Calculated properties

Calculations on the reaction Zn-O-H* + Zr(NMe2)4 → Zn-O-Zr(NMe2)3* + HNMe2 (next cycle's ligand exchange; following O-H* + ZnMe2 → O-ZnMe* + CH4 and then O-ZnMe* + H2O → O-Zn(OH)* + CH4; the grafted Zn is bonded to one O and one OH of the surface) on α-cristobalite SiO2(101) at a hydroxyl coverage of 4.9 nm⁻² (one OH per silanol Si) (1.63 nm² cell) with HSE06-D3(BJ)//r2SCAN+rVV10 yield a vacuum-referenced LUMO level of the slab after the step and desorption of any gaseous product of -0.86 eV. Calculations on the reaction O-H* + (O)2GaEt* → (O)3Ga* + C2H6 (later ligand exchange; following O-H* + GaEt3 → O-GaEt2* + C2H6 and then O-H* + O-GaEt2* → (O)2GaEt* + C2H6; the grafted Ga is bonded to two O and one OH of the surface) on hydroxylated α-Al2O3(0001), with 15.3 bridging OH per nm² (1.37 nm² cell) with HSE06-D3(BJ)//r2SCAN+rVV10 yield a vacuum-referenced LUMO level of the slab after the step and desorption of any gaseous product of -0.73 eV. Calculations on the reaction Cl* + H* → HCl(g) (recombinative desorption) at two bonded surface atoms (Ga-Cl and P-H) on otherwise uncovered GaP(110) (1.25 nm² cell) with HSE06-D3(BJ)//r2SCAN+rVV10 (remark: its k-points omit Γ, so the gap may be too wide) yield a vacuum-referenced LUMO level of the slab after the step and desorption of any gaseous product of -3.69 eV. Calculations on the reaction Si-N-H* + AlCl3 → Si-N-AlCl2* + HCl (next cycle's ligand exchange; following N-H* + SiCl4 → N-SiCl3* + HCl and then N-SiCl3* + NH3 → N-SiCl2(NH2)* + HCl and then N-SiCl2(NH2)* + NH3 → N-SiCl(NH2)2* + HCl and then N-SiCl(NH2)2* + NH3 → N-Si(NH2)3* + HCl; the grafted Si is bonded to one NH of the surface) on β-Si3N4(0001) terminated with 6.0 NH2 and 6.0 NH groups per nm² (1.50 nm² cell) with HSE06-D3(BJ)//r2SCAN+rVV10 yield a vacuum-referenced LUMO level of the slab after the step and desorption of any gaseous product of -1.28 eV.